First-principles data

According to DFT-PBEsol, a (10-11)-oriented surface of hexagonal magnesium diboride (d_slab = 12.7 Å) has a surface energy of 1.99 J m-2.